r2SCAN+rVV10 run on H-terminated Si(110) (apart from the reaction site), band of the umbrella of GeH3 bonded to Si (one mode per cell) at the reacting site after the step GeH4(g) → GeH3* + H* (at two bonded surface atoms (bare Si and bare Si)), 1.3 nm² surface cell (remark: the product may have lower forms) finished: harmonic wavenumber = 785 cm-1, harmonic wavenumber with D in place of H = 563 cm-1